Within r2SCAN+rVV10, a C atom (bonded to H, 2 C and Co; one of 5 alike) of intact adsorbed CoCp(CO)2 on O(2×2)/Ru(0001) surface with hcp-site O at 1/4 ML coverage (surface coverage 0.99 nm⁻²) is found to have an internuclear distance of the carbon-hydrogen bond of 1.08 Å, a C-C bond length (min) of 1.42 Å, a max. C-C bond distance of 1.43 Å, an internuclear distance of the carbon-cobalt bond of 2.08 Å and a height z (z = 0 at the top heavy atom of the adsorbate-free surface) of 3.1 Å. MoO2Cl2 adsorbed on a full inhibitor layer of pivalic acid (bound by tBuCOOH + OH* → C5H9O2* + H2O; 2.8 per nm²), less one molecule per cell, on amorphous SiO2 with 4.1 OH per nm² (1.45 nm² cell) was studied in transition-state theory on r2SCAN+rVV10 (remark: not checked against measurements; one patch of a glass that a learned potential made; the slab has a lower form; with estimated vibrations), where its log10 of the rate constant for non-dissociative desorption in s⁻¹ at 250 °C equals 11.8. Within r2SCAN+rVV10, a NaCl-type MgO–BeO superlattice with (001) orientation (1/1 stacking of cation planes, fully relaxed cell, P21 symmetry, pseudocubic setting a ≤ b) (remark: not checked against measurements; the rock-salt cell is probably only metastable) is found to have a mean polar off-centring of magnesium along the a axis of 0.155 Å, an avg. Mg polar shift ∥ b of 0.000 Å, an avg. Mg polar shift ∥ c of 0.000 Å and an ionic polarisation using formal charges of 57.5 μC cm⁻². Within RPBE, the Σ75 (7-51)[11-2] symmetric tilt grain boundary in rock-salt HfN (remark: not checked against measurements) is found to have a work of separation, W<sub>sep</sub> of 2.38 J/m^2. An O atom (bonded to 2 In and 2 Ga; 3.12 Å from the defect) at an O vacancy holding one H (charge +1; as H on metal; the missing O was bonded to 2 In and 1 Ga; nearest metals Ga at 1.9 Å, In at 2.0 Å, In at 2.1 Å, Ga at 3.4 Å and In at 3.6 Å) in amorphous In-Ga oxide (In:Ga = 2:1) was studied in LAK on r2SCAN geometries (remark: such values missed their lab check; a learned potential made the glass), where its ¹⁷O C_Q equals 2.91 MHz. Within PBE0-D3(BJ)//ωB97X-D3(BJ), electron-attachment-induced dissociation of gaseous PtI into I⁻ and a neutral platinum atom (remark: not checked against measurements; includes a large, rough spin-orbit shift; a ground state's spin is unsure) is found to have a 0 K thermochemical limit for the reaction of -0.38 eV. Within TASK on r2SCAN geometries, ZnO (P63mc) at a doping level of 2.6×10²¹ cm⁻³ (6.25% substitution of O by F) (neutral dopants on a regular lattice, r2SCAN cell of the dopant-free crystal, SOC off) (remark: not checked against measurements) is found to have a ΔE<sub>VBM</sub> (doped minus undoped, host cores aligned) of -0.010 eV, a retained spectral weight at the valence band maximum (VBM) of 83 %, a VBM weight on F of 0.1 %, a ΔE<sub>C</sub> on doping (host-core aligned) of -0.268 eV, a spectral weight retained by the conduction band edge of 98 % and a fluorine character of the conduction band edge of 1.6 %. Within r2SCAN+rVV10, the band of the O-H stretch of weakly hydrogen-bonded OH bonded to Ga (5 modes per cell) on GaN(0001) surface with 75% of the surface Ga sites terminated by OH and 25% by H<sub>2</sub>O (1.0 nm² per periodic cell) (remark: the slab has an unscreened polarization field) is found to have an intensity-weighted harmonic frequency ΣI_iω_i/ΣI_i of 3668 1/cm and a harmonic frequency ω of the deuterated analog (D for H) of 2670 1/cm. Within ωB97M-V//ωB97X-D3(BJ), the dissociation of gaseous SnH<sub>2</sub>(CF<sub>3</sub>)⁺ into SnH(CF<sub>3</sub>) and H⁺ (remark: not checked against measurements) is found to have a ΔE<sub>diss</sub>(0 K) of 7.35 eV. Within ωB97M(2)//PBE0-D3(BJ), the gas-phase reaction Se(tBu)Cl → SeCl + tBu is found to have a BDE at 298 K of 260.7 kJ/mol. Within DD-PBE0, nitrogen substituting for oxygen in amorphous indium gallium zinc oxide (In:Ga:Zn = 10:1:1) (threefold O site in the pristine host, with Ga at 1.84 Å and In at 2.04 and 2.14 Å) (remark: a learned potential made the glass; not checked against measurements, and a related check on crystals missed; one site in one model) is found to have an incorporation energy of ½N<sub>2</sub> into the O vacancy (initial charge 0, final charge -1, Fermi energy at the CBM, negative if exothermic) of 0.70 eV and an incorporation energy of ½N<sub>2</sub> into the O vacancy (initial charge +2, final charge -1, Fermi energy at the CBM, negative if exothermic) of 0.21 eV. Within r2SCAN+rVV10//rev-vdW-DF2, adsorbed CHCC(C)CHCHC on Ir(211) (remark: the same calculation in rev-vdW-DF2 missed its lab check) is found to have a formation energy w.r.t. CH<sub>4</sub>(g) + H<sub>2</sub>(g) of 7.95 eV. Within r2SCAN+rVV10, P42/nmc tetragonal ZrO<sub>2</sub> containing 12.5% titanium on the metal sites (Zr<sub>28</sub>Ti<sub>4</sub>O<sub>64</sub> SQS supercell, one configuration, matched to the polar phase's (001) plane at -2% biaxial strain, own lowest-energy orientation) is found to have an average Born effective charge of Ti of 5.37 e, an average Born effective charge of Zr of 5.49 e and an average Born effective charge of O of -2.74 e. Within rev-vdW-DF2//r2SCAN+rVV10, the reaction Cu* + Cl* → Cu vacancy + CuCl(g) at a top Cu atom (originally bonded to 3 Cl) on CuCl(110) facet (1.60 nm² slab cell) (remark: not checked against measurements; the whole slab distorted, so it may not be the real surface) is found to have an energy to desorb the etch product of 2.69 eV. Within ωB97X-D3(BJ), the product complex of the gas-phase protolysis IrCp(CO)2 + HI → IrI(CO)2 + CpH (spin multiplicity 1) is found to have a separation of the hydrogen and carbon atoms between which the reaction forms a bond of 1.10 Å and a H-C Mayer bond order (bond formed by the reaction) of 0.95. Within LAK on r2SCAN geometries, an O atom (bonded to 1 In and 2 Ga at 1.85 to 2.16 Å) in amorphous oxide with a metal composition of In:Ga:Zn = 2:2:1 (defect-free, melt-quenched sample 2) (remark: such values missed their lab check; a learned potential made the glass) is found to have a ¹⁷O C_Q of 5.08 MHz.